SnPb2S3 (Immm), +3% biaxial strain in the (001) plane by GGA-PBEsol (remark: without LO-TO splitting) → ω_max(Γ) 210 cm-1
Hf5Co4Ni (P4/mmm), +1% biaxial strain in the (001) plane by GGA-PBE → net spin moment 0.33 μ_B/atom
Li2FeNiO4 (I-4m2) by SevenNet-0 (machine-learned potential) → elastic stiffness coefficient c44 54.40 GPa, Poisson's ratio from the Hill-averaged bulk and shear moduli 0.290, longitudinal wave velocity of the polycrystalline aggregate 5.750 km s⁻¹, transverse wave speed cT in a polycrystalline solid 3.125 km s⁻¹, ΘD (elastic) 499.4 K
Ce2Al2GeSi (Imm2), +1% uniaxial strain along [001] by GGA-PBE → cell parameter a 4.209 angstrom, lattice constant b 4.227 angstrom, lattice parameter c 14.88 angstrom, ρ 5.458 g cm⁻³, mean NN distance 2.705 angstrom, min. Al–1NN distance 2.436 angstrom
HfW2Ti5C8 (C2/m), +1.12% shear strain between [010] and [001] by GGA-PBE → density of states within about 0.4 eV of the Fermi energy 0.277 states/eV per atom, E_strained − E_unstrained 0.847 meV per atom, tangential stress 2.296 GPa
HfGeSi (Fdd2), on the lattice of TiGeSi by r²SCAN → mean NN distance 2.565 angstrom, average distance from the Hf site to its 10 nearest neighbors 2.734 angstrom
ScGa3O6 (P-3m1) by MACE-MPA-0 (machine-learned potential) → elastic stiffness coefficient c44 97.40 GPa, Poisson's ratio from the Hill-averaged bulk and shear moduli 0.310, longitudinal wave velocity of the polycrystalline aggregate 7.202 km s⁻¹, transverse wave speed cT in a polycrystalline solid 3.779 km s⁻¹, ΘD (elastic) 565.9 K
Sn3Ge6Si (R3m) by LDA (remark: doubtful) → density of states within about 0.2 eV of the Fermi energy 0.035 states/eV per atom
cadmium sulphide (CdS) (P63/mmc) by GGA-PBEsol → calculated band gap 0.65 eV; vs lab value: CdS (hexagonal (greenockite)): band gap 2.42 eV (direct)
Ti2SiGe (P-6m2) by LDA → mean atomic volume 16.5 Å^3/atom
HfZrO4 (Cmmm), +3% uniaxial strain along [100] by GGA-PBEsol → mean atomic volume 12.8 Å^3/atom
InAlC (F-43m) by r²SCAN+SOC → total DOS at the Fermi energy 0.269 states/eV per atom
HfWO4 (Pc) by GGA-PBEsol (remark: doubtful: it includes the strain energy of another functional's geometry) → ΔHf -2.61 eV atom⁻¹
SbSeI (Pnma), -0.5% uniaxial strain along [100] by PBE+D3(BJ) (remark: doubtful) → mh* (harmonic average over directions) 0.680 mₑ
Lu2ScGa9 (P-3m1) by PET-MAD-S 1.6 (machine-learned potential) (remark: without LO-TO splitting) → ω_max(Γ) 240 cm-1
TiAs (P63/mmc) by PET-MAD-S 1.6 (machine-learned potential) → mean atomic volume 17.3 Å^3/atom